First-principles data

compound & space group & functional & result & measured \\
\hline
TbNaO$_2$ & C2 & r²SCAN & ρ$_{calc}$ 6.55 g cm⁻³ & - \\
TiNa$_2$PoO$_6$ & R$\bar{3}$ & r²SCAN & ρ$_{calc}$ 5.62 g cm⁻³; crystal binding energy relative to isolated atoms 4.48 eV/atom & - \\
Ba2MnTeO6 & Fm-3m & r²SCAN+U & ρ$_{calc}$ 6.59 g cm⁻³; energy relative to competing phases -52 meV/atom & - \\
MnNiLiF$_6$ & P4$_2$nm & r²SCAN+U & ρ$_{calc}$ 3.92 g cm⁻³ & - \\
Li2AuCl3 & R-3m & r²SCAN & ρ$_{calc}$ 4.44 g cm⁻³; crystal binding energy relative to isolated atoms 3.22 eV/atom & - \\
MgRh2In & Fm-3m & r²SCAN & ρ$_{calc}$ 9.20 g cm⁻³; crystal binding energy relative to isolated atoms 4.35 eV/atom; electronic density of states at the Fermi level N(E$_F$) 0.32 per eV per atom & - \\
VMn$_3$O$_6$ & P$\bar{3}$m1 & r²SCAN+U & ρ$_{calc}$ 4.59 g cm⁻³; electronic density of states at the Fermi level N(E$_F$) 0.20 per eV per atom & - \\
MoKrI$_3$ & Pmma & r²SCAN+rVV10 & ρ$_{calc}$ 4.90 g cm⁻³; energy relative to competing phases 8 meV/atom; crystal binding energy relative to isolated atoms 2.39 eV/atom & - \\
manganic oxide & Immm & r²SCAN+U & ρ$_{calc}$ 4.93 g cm⁻³; energy relative to competing phases 103 meV/atom; electronic density of states at the Fermi level N(E$_F$) 0.23 per eV per atom & Mn2O3 (bixbyite, Tl2O3 type, Ia-3): density 5.032 g/cm³ (298 K, X-ray density) \\
ScVB4 & Cmmm & r²SCAN & ρ$_{calc}$ 4.20 g cm⁻³; energy relative to competing phases 82 meV/atom; crystal binding energy relative to isolated atoms 6.38 eV/atom; electronic density of states at the Fermi level N(E$_F$) 0.13 per eV per atom & - \\
HP2O2F3 & P1 & r²SCAN+D4 & ρ$_{calc}$ 2.26 g cm⁻³; energy relative to competing phases 144 meV/atom & - \\
K$_2$SrO$_4$ & P$\bar{4}$m2 & r²SCAN & ρ$_{calc}$ 3.40 g cm⁻³; crystal binding energy relative to isolated atoms 3.49 eV/atom & - \\
Cs2Tl3I7 & P4/mmm & r²SCAN+rVV10 & ρ$_{calc}$ 5.21 g cm⁻³; energy relative to competing phases 40 meV/atom; crystal binding energy relative to isolated atoms 2.51 eV/atom & - \\
LiErRh2 & Fm-3m & r²SCAN & ρ$_{calc}$ 9.98 g cm⁻³; energy relative to competing phases 51 meV/atom; electronic density of states at the Fermi level N(E$_F$) 0.35 per eV per atom & - \\
WC-type tantalum(IV) carbide & - & r²SCAN & ρ$_{calc}$ 13.86 g cm⁻³; crystal binding energy relative to isolated atoms 8.05 eV/atom; electronic density of states at the Fermi level N(E$_F$) 0.379 per eV per atom & TaC (NaCl type, Fm-3m): density 14.5 g/cm³ (X-ray density); TaC (cubic, Fm-3m): cohesive energy 8.51 eV per atom (atomization energy from thermochemical data at 298 K) \\
Ga$_2$Os & Fddd & GGA-PBE & ρ$_{calc}$ 12.54 g cm⁻³; energy relative to competing phases 80 meV/atom; crystal binding energy relative to isolated atoms 4.70 eV/atom & - \\